First-principles data

* WOBr4 (space group I4): r2SCAN+rVV10 (remark: without LO-TO splitting) top zone-centre optical mode 734 cm^-1